First-principles data

harmonic transition-state theory on RPBE//rev-vdW-DF2 run on the reaction MoO2Br2* → MoOBr2* + O* on Mo(321) precovered with 7.2 CH3 per nm², 1.11 nm² cell (remark: the barrier may be too high, as the path starts above the reactants' lowest state; the layer rearranges into a higher form than its reference, and a lower one may exist; the search may have missed a lower arrangement of the layer; may be too fast, as any rise to the separated fragments isn't counted) finished: log10 of the unblocked reaction probability per gas-surface encounter at 300 °C (no blocking by the layer) = -9.7
harmonic transition-state theory on RPBE//rev-vdW-DF2 run on reaction Ru(dmbd)(CO)3* → Ru(CO)3* + dmbd* on Ru(10-15) precovered with 11.8 H per nm², 1.69 nm² cell, dmbd: 2,3-dimethylbutadiene (remark: DFT didn't follow the whole path; may be too fast, as any rise to the separated fragments isn't counted) finished: log10 of the unblocked reaction probability per gas-surface encounter at 300 °C (no blocking by the layer) = -20.5
harmonic transition-state theory on optB88-vdW//rev-vdW-DF2 run on H2O2* → OOH* + H* on Ir(111) precovered with 2.9 CH2CHCH2/nm², supercell area of 1.03 nm² (remark: the same calculation in rev-vdW-DF2 missed its lab check on clean surfaces' barriers; any barrier to entering the layer is left out) finished: log10 of the unblocked reaction probability per gas-surface encounter at 300 °C (no blocking by the layer) = -2.0
harmonic transition-state theory on rev-vdW-DF2 run on CH3CH(CH3)OH* → CH3CH(CH3)O* + H* on Rh(111) precovered with 9.9 F/nm², supercell area of 1.01 nm² (remark: this method missed its lab check on clean surfaces' barriers; any barrier to entering the layer is left out; may be too fast, as any rise to the separated fragments isn't counted) finished: log10 of the unblocked reaction probability per gas-surface encounter at 300 °C (no blocking by the layer) = -4.2